DFT results

monoclinic Zr2GaSb (P21/m, monoclinic) by r2SCAN => N(EF) with SOC 0.33 per eV per atom
TlBiGeS3 (P21/m) by r2SCAN+rVV10 => electric field gradient Vzz at Ge -7.98 ×10²¹ V/m², EFG asymmetry parameter η at the Ge site 0.07, size of the Ge NMR quadrupolar coupling CQ 37.8 MHz, highest Ge NQR frequency 6.30 MHz